First-principles data

Formula & Space group & System & Functional & Result \\
\hline
tetragonal CaYS$_{2}$ & P4/mmm & - & r²SCAN & DOS near E$_{F}$ (about ±0.2 eV) 0.268 states/eV per atom; mean Fermi velocity ⟨v$_{F}$⟩ 8.384 10⁵ m/s; polarization-averaged intraband plasma energy 4.982 eV; in-plane Drude plasma frequency 5.092 eV; c-axis Drude plasma frequency 4.755 eV; product of resistivity and electron mean free path, averaged over directions 17.41 10⁻¹⁶ Ω m² \\
trigonal SrMg$_{5}$Bi$_{4}$ & P$\bar{3}$m1 & - & PBEsol & heat of formation -0.42 eV/atom \\
NaCaAsO4 & I-4 & - & r²SCAN & calculated E$_{g}$ (direct) 4.637 eV \\
orthorhombic Zr$_{3}$NiO & Cmcm & (001) plane strained biaxially by +1% & optB88-vdW & DOS near E$_{F}$ (about ±0.2 eV) 0.724 states/eV per atom \\